Simulation summary

PdAuAl in P-62m by r2SCAN meta-GGA -> elastic stiffness C11 234 GPa, elastic stiffness C12 121 GPa, elastic stiffness C13 147 GPa, elastic stiffness C33 151 GPa, elastic stiffness C44 79.8 GPa
Y2Pd6Sb3 in P-62m by r2SCAN meta-GGA -> elastic stiffness C11 137 GPa, elastic stiffness C12 104 GPa, elastic stiffness C13 80.4 GPa, elastic stiffness C33 145 GPa, elastic stiffness C44 29.5 GPa
orthorhombic LaScO2Se in Cmcm, orthorhombic by r2SCAN meta-GGA (remark: elastically unstable) -> crystal density 5.41 g cm⁻³
monoclinic RbLi2PaBr8 (rubidium lithium protactinium bromide) in C2/m, monoclinic by r2SCAN+rVV10 -> formation enthalpy -1.63 eV per atom
hexagonal Sr-Ca-Sn compound SrCaSn in P63/mmc, hexagonal by r2SCAN meta-GGA -> average partial charge on strontium by Bader partitioning 1.26 e, average partial charge on calcium by Bader partitioning 1.28 e, average partial charge on tin by Bader partitioning -2.54 e
hexagonal Rb2ReH9 (rubidium rhenium hydride) in P-62m, hexagonal by r2SCAN meta-GGA -> elastic stiffness C11 28.0 GPa, elastic stiffness C12 14.5 GPa, elastic stiffness C13 11.8 GPa, elastic stiffness C33 25.0 GPa, elastic stiffness C44 8.1 GPa
orthorhombic MnB4 (manganese boride) in Immm, orthorhombic by r2SCAN meta-GGA -> Mn 3d orbital occupancy per atom 5.9, centre of gravity of the occupied Mn 3d states with respect to the Fermi energy -3.15 eV, B 2p orbital occupancy per atom 2.4, centre of gravity of the occupied B 2p states with respect to the Fermi energy -6.04 eV
rhombohedral AgIn3Sn2Se8 (silver indium tin selenide) in R3m, rhombohedral by r2SCAN+rVV10 -> elastic stiffness C11 74.4 GPa, elastic stiffness C12 55.2 GPa, elastic stiffness C13 47.3 GPa, elastic stiffness C33 54.8 GPa, elastic stiffness C44 11.3 GPa, elastic stiffness C14 7.9 GPa